* CH3C(CH2)C(CH3)CH2O adsorbate on Ru(10-15): RPBE//rev-vdW-DF2 (remark: the same calculation in rev-vdW-DF2 missed its lab check) reaction energy to form it from the gases CH4, H2O and H2 5.59 eV
* AlH adsorbed on the Al/Co-terminated CoAl(110) surface: optB88-vdW//rev-vdW-DF2 (remark: the same calculation in rev-vdW-DF2 missed its lab check) formation energy relative to Al(s) and H2(g) -1.11 eV
* CHCCH adsorbed on Rh(211): rev-vdW-DF2 (remark: this method missed its lab check) formation energy ΔE_f with respect to gaseous CH4 and H2 2.69 eV
* F interstitial in an amorphous In-Ga mixed oxide (In:Ga = 1:5 by moles of metal), fluoride site in the -1 state, F bound to 2 Ga (1.98, 2.04 Å), E_F at the CB edge, ref. ½F2: r2SCAN meta-GGA (remark: a learned potential made the glass; not checked against measurements; one site in one model) energy required to form the defect in charge state -1 -3.19 eV
* CH3N/NbSi2(10-12) (Si-terminated): RPBE//rev-vdW-DF2 (remark: the same calculation in rev-vdW-DF2 missed its lab check) reaction energy to form it from the gases CH4, NH3 and H2 0.69 eV
* ring-C5 adsorbed on Mo(321), ring-C5: a ring of bare carbon atoms: optB88-vdW//rev-vdW-DF2 (remark: the same calculation in rev-vdW-DF2 missed its lab check) formation energy ΔE_f with respect to gaseous CH4 and H2 7.53 eV
* c-CH2CH2CH2CH2CH2CH on TiN(100) with mixed N/Ti termination: RPBE//rev-vdW-DF2 (remark: the same calculation in rev-vdW-DF2 missed its lab check) formation energy ΔE_f with respect to gaseous CH4 and H2 5.94 eV
* SiHBr adsorbed on the Si-terminated C54 TiSi2(111) surface: optB88-vdW//rev-vdW-DF2 (remark: the same calculation in rev-vdW-DF2 missed its lab check) reaction energy to form it from the gases SiH4, HBr and H2 -1.33 eV
* substitutional hydrogen on an oxygen site, H_O, in amorphous indium gallium zinc oxide (In:Ga:Zn = 1:1:2), mean over sites, Fermi level at the conduction band minimum, against ½O2 and ½H2: HSE06 hybrid DFT (remark: a learned potential made the glass; not checked against measurements) energy required to form the defect in charge state +1 3.20 eV
* CH3CH(CH3)C(CH3)CH3 on the Ru/Si-terminated CsCl-type RuSi(110) surface: r²SCAN+rVV10//rev-vdW-DF2 (remark: the same calculation in rev-vdW-DF2 missed its lab check) formation energy ΔE_f with respect to gaseous CH4 and H2 3.89 eV
* interstitial O2 in low-density a-InGaZnO4 (4.75 g/cm³), at a site next to a void, relaxing in charge state 0 to triplet O2 with one O not bonded to any metal and the other bonded to Zn at 2.45 Å, Fermi level at the CBM, relative to O2 gas: r2SCAN meta-GGA (remark: a learned potential made the glass; not checked against measurements, and a related check on crystals missed; without dispersion; one site in one model) energy required to form the defect in charge state 0 -0.19 eV
* H_i near the interfaces of ZrO2 with a SiO2 interlayer on Si(001), 6.5 Å into the Si from interface 1, the upper (001) face of Si against SiO2, bonded to 2 Si at charge +1, bonded to 1 Si at charge -1, Fermi level at the VBM of Si, against H2 molecules: HISS (remark: one site in one model; its depth differs with its charge; not checked against measurements) formation energy of the +1 charge state 0.65 eV
* Co(CH3N(CH3)CH2CHN(CH3)CH3)Cl2 adsorbed on Si-terminated CoSi2(111): rev-vdW-DF2 (remark: this method missed its lab check; a bond is so stretched that an adsorbate may be little more than its pieces; some starts fell apart, so it may be short-lived) formation energy w.r.t. Co(s) + CH4(g) + NH3(g) + HCl(g) + H2(g) 2.90 eV
* an N vacancy near the interface of Si3N4 on Si(111), 1.2 Å into the amorphous Si3N4 from interface 2, at a site bonded to 3 Si, Fermi level at the VBM of Si, against N2 molecules: HSE06 hybrid DFT (remark: one site in one model; not checked against measurements) formation energy of the +1 charge state 3.79 eV, formation energy of the 0 charge state 4.30 eV, formation energy of the -1 charge state 5.30 eV
* Ni(Me-amd) adsorbed on Ni-terminated δ-Ni2Si(100) (axes b < a < c), Me-amd: N,N'-dimethylacetamidinate: RPBE//rev-vdW-DF2 (remark: the same calculation in rev-vdW-DF2 missed its lab check) formation energy relative to Ni(s), CH4(g), NH3(g) and H2(g) 4.76 eV
* H interstitial at Si3N4/polar Al0.25Ga0.75N interfaces, 1.7 Å into the amorphous Si3N4 from interface 1, the metal face, (0001), of Al0.25Ga0.75N against Si3N4, bonded to 1 N at charge +1, bonded to 1 Ga at charge -1, Fermi level at the VBM of Al0.25Ga0.75N, against H2 molecules: r2SCAN meta-GGA (remark: one site in one model; the H stays a proton, with its electrons on the stack's own atoms; not checked against measurements) formation energy of the 0 charge state 0.75 eV
* c-C(CHCH2)CHCHCHCH/Co(0001): RPBE//rev-vdW-DF2 (remark: the same calculation in rev-vdW-DF2 missed its lab check) formation energy ΔE_f with respect to gaseous CH4 and H2 8.81 eV
* adsorbed SiF2N(CH3)2 on Si-terminated tetragonal MoSi2(112): optB88-vdW//rev-vdW-DF2 (remark: the same calculation in rev-vdW-DF2 missed its lab check) formation energy, gas references CH4, NH3, SiH4, HF and H2 -2.88 eV
* CH/NiSi(111) adsorption system (Ni/Si-terminated, precovered with 7.8 Si atoms nm⁻²), supercell area of 1.16 nm²: r²SCAN+rVV10//rev-vdW-DF2 (remark: the same calculation in rev-vdW-DF2 missed its lab check on clean surfaces; the surface itself rearranges) formation energy ΔE_f with respect to gaseous CH4 and H2 0.83 eV, ΔE_ads relative to the clean surface (positive = weaker adsorption) -0.12 eV
* SiH2 adsorbate on Ir(211): rev-vdW-DF2 (remark: this method missed its lab check; some starts fell apart, so it may be short-lived) formation energy ΔE_f with respect to gaseous SiH4 and H2 -1.90 eV
* interstitial H near the interface of orthorhombic Hf0.5Zr0.5O2(100) on amorphous SiO2, 2.7 Å into the amorphous SiO2 from interface 2, bonded to 1 O at charge +1, bonded to 1 Si + 1 Zr at charge -1, Fermi level at the VBM of orthorhombic Hf0.5Zr0.5O2, against H2 molecules: r2SCAN meta-GGA (remark: one site in one model; not checked against measurements) formation energy of the +1 charge state -3.43 eV, formation energy of the 0 charge state 2.24 eV
* interstitial O in amorphous In-Ga oxide (In:Ga = 3:1), at a site where it rests at charge 0 as a peroxide ion, with O bonded to Ga at 2.03 Å, Ga at 2.03 Å, In at 2.22 Å, and O bonded to In at 2.25 Å, In at 2.29 Å, Fermi level at the conduction band minimum, against ½O2: HSE06 hybrid DFT (remark: a learned potential made the glass; not checked against measurements, and a related check on crystals missed; one site in one model) energy required to form the defect in charge state 0 0.95 eV, energy required to form the defect in charge state -2 -0.65 eV
* O interstitial in an amorphous In-Ga mixed oxide (In:Ga = 1:1 by moles of metal), at a site where it rests at charge 0 as a peroxide ion, with O bonded to In at 2.17 Å, In at 2.19 Å, and O bonded to Ga at 1.96 Å, Ga at 2.20 Å, In at 2.29 Å, Fermi level at the conduction band minimum, against ½O2: HSE06 hybrid DFT (remark: a learned potential made the glass; not checked against measurements, and a related check on crystals missed; a single hole may be bound too weakly; one site in one model) energy required to form the defect in charge state -1 0.63 eV
* interstitial O in a non-crystalline In-Ga-Zn mixed oxide (In:Ga:Zn = 4:1:1 by moles of metal), at a site where it rests at charge 0 as a peroxide ion, with O bonded to Ga at 1.94 Å, Zn at 2.11 Å, In at 2.47 Å, and O bonded to In at 2.25 Å, In at 2.29 Å, Fermi level at the conduction band minimum, against ½O2: r2SCAN meta-GGA (remark: a learned potential made the glass; not checked against measurements, and a related check on crystals missed; a single hole may be bound too weakly; one site in one model) energy required to form the defect in charge state -1 0.05 eV